DFT results

compound & symmetry & method & remark & result \\
\hline
CaNH & I4mm & derived from HSE06, and from the study of self-trapping (r2SCAN, with the carrier's self-interaction removed) & - & computed band gap E_g less the depth of the STH state 2.73 eV \\
spinel CdAl2O4 & Fd-3m & r²SCAN & - & elastic shear modulus 72 GPa; Young's modulus 192 GPa \\
Zn12ZrTi23O60 & Cm & r²SCAN & - & magnetic moment 0.0 μ_B/atom \\
Rb2TiP2 & Ibam & optB86b-vdW & - & mass per unit volume 3.00 g/cm³; energy above the convex hull of competing phases 6 meV per atom \\
PtAg6 & R-3m & r²SCAN & with spin-orbit coupling & energy above the convex hull of competing phases 52 meV per atom \\
V16Si7CO56 & R-3 & r²SCAN & - & volume 13 Å³/atom \\
Na3Zn2O4 & Pnnm & r2SCAN+rVV10 & - & elongation ratio of the Wulff shape 1.035; equilibrium morphology flatness 1.07; area fraction of the dominant facet family in the Wulff shape 36 %; mean specific surface energy of the Wulff polyhedron 0.81 J m-2; 5 nm particle formation energy -1.386 eV/atom; sphericity Ψ of the equilibrium particle shape 0.93 \\
La16FeO16Se3S8 & Cm & r2SCANh & - & volume 21 Å³/atom \\